DFT results

## Pb3STe2 [P-3m1, No. 164]
HSE results
highest zone-centre vibration of the computed cell: 179.4 cm⁻¹

## TeSe2 [R-3m]
CAM-B3LYP results
remark: doubtful: it includes the strain energy of another functional's geometry
energy relative to the C2 structure: 187.4 meV/atom

## wurtzite-stannite Cu2CdSiS4, at 7.5 GPa
DD-r2SCANH results
calculated band gap: 2.84 eV
observed: Cu2CdSiS4 (wurtz-stannite, Pmn21) at ambient pressure: band gap 2.45 eV (300 K, indirect)

## K2SeO3 [P-3m1, No. 164]
LDA results
volume: 17.7 Å³ per atom

## InB4N5 [Imm2, No. 44], at 3 GPa
r²SCAN results
volume: 7.3 Å³ per atom

## Cs2SrMgBi2 [P-4m2]
MACE-MPA-0 (machine-learned potential) results
volume: 44.4 Å³ per atom

## Ti2WGe2Si4 [C222]
HSE results
density of states within about 0.2 eV of the Fermi level: 0.222 states/eV per atom

## Cs2LiAlCl6 [Fm-3m, No. 225], +1.5% biaxial strain in the (111) plane
PET-OMAD-S+D3(BJ) (machine-learned potential) results
lowest optical phonon at the zone centre (negative if imaginary): 60.36 cm⁻¹

## LaBi4AgS8 [R3m, No. 160]
GGA-PBEsol results
elastic Debye temperature: 145.7 K

## SrZrN2 [R-3m, No. 166], +1.2% biaxial strain in the (0001) plane
vdW-DF2 results
volume: 15.9 Å³ per atom

## KBiSSe [R3m, No. 160]
PET-OMAD-S (machine-learned potential) results
elastic constant C44: 24.65 GPa
Poisson's ratio (Hill average): 0.245
longitudinal speed of sound in a polycrystal: 3.529 km/s
transverse speed of sound in a polycrystal: 2.050 km/s
elastic Debye temperature: 222.5 K

## CdHgSSe [P3m1]
GGA-PBEsol results
formation energy: -0.40 eV per atom

## ordered Lu2TiMg0.5Zn0.5N [I4/mmm, No. 139]
GGA-PBEsol results
lowest optical phonon at the zone centre (negative if imaginary): -48.93 cm⁻¹

## Al4CS4 [Cmc2_1, No. 36]
LDA results
volume: 19.2 Å³ per atom

## CaCuF6 [R-3, No. 148]
MS1 results
spin polarisation near the Fermi level: 100 %
largest spin moment on one atom: 0.655 μB

## ZnPt2In [Pmm2]
r²SCAN results
lattice constant a: 2.902 Å
lattice constant b: 4.627 Å
lattice constant c: 4.780 Å
density: 14.76 g/cm³
mean distance to the nearest neighbour: 2.736 Å
shortest distance from In to its first shell of neighbours: 2.771 Å

## MnFePdGa [F-43m, No. 216]
GGA-PBEsol results
formation energy: -0.17 eV per atom

## Y2Cu2Sn [Cmmm, No. 65]
WC results
remark: doubtful: it includes the strain energy of another functional's geometry
formation energy: -0.53 eV per atom

## Ba2LaNbO6 [I4/m, No. 87], +1.6% uniaxial strain along [100], other dimensions held
PET-OMAD-S (machine-learned potential) results
remark: without LO-TO splitting
highest zone-center phonon: 726 cm⁻¹

## Fr2K2OCl2 [I4/mmm]
HSE results
electron effective mass: 0.38 electron masses

## KGaSnS4 [I-4, No. 82]
PET-MAD-S 1.6 (machine-learned potential) results
shear modulus (Hill average): 10.95 GPa
Young's modulus (Hill average): 28.06 GPa
elastic constant C11: 47.34 GPa
elastic constant C12: 12.18 GPa
elastic constant C13: 14.20 GPa
elastic constant C33: 24.74 GPa

## ordered GaP0.25As0.5Sb0.25 [P-4m2, No. 115]
GGA-PBEsol results
volume: 23.4 Å³ per atom

## ordered Ba0.5Sr0.5PtGa [P-3m1, No. 164]
GGA-PBEsol results
phonon-limited resistivity at 300 K: 23.1 μΩ cm

## barium metatantalate [Pbam, No. 55]
r²SCAN results
lowest optical phonon at the zone centre (negative if imaginary): 51.37 cm⁻¹

## ordered Ba0.5Ca0.5Si2 [C222_1, No. 20]
HSE results
volume: 23.3 Å³ per atom

## EuB2 [I4/mmm, No. 139], on the lattice of EuC2
HSE results
calculated band gap: 0.00 eV

## LuPd2Ag [P4/mmm, No. 123], on the lattice of ScPd2Ag
r²SCAN results
lowest optical phonon at the zone centre (negative if imaginary): 119.1 cm⁻¹

## RuIn3 [P42/mnm], +2% biaxial strain in the (110) plane, other dimensions held
PET-OMAD-S+D3(BJ) (machine-learned potential) results
energy relative to the unstrained cell: 12.05 meV/atom
mean in-plane stress, positive in tension: 4.321 GPa

## VCrPt4 [Pmmm, No. 47], +3% uniaxial strain along [010], other dimensions held
PBEsol+DMFT results
largest lasting moment of a d shell in the paramagnet: 3.202 μB
largest instantaneous moment of a d shell: 3.547 μB

## ordered In0.6Al0.4As [R3m, No. 160], +4.5% uniaxial strain along [0001]
MACE-MPA-0 (machine-learned potential) results
remark: without LO-TO splitting
highest zone-center phonon: 315 cm⁻¹

## LaTiIr2Ga [I-4m2]
HISS results
density of states within about 0.2 eV of the Fermi level: 0.461 states/eV per atom

## Nb2Ni3RhAl6 [I4mm, No. 107], at 10 GPa
GGA-PBEsol results
lowest optical phonon at the zone centre (negative if imaginary): 136.2 cm⁻¹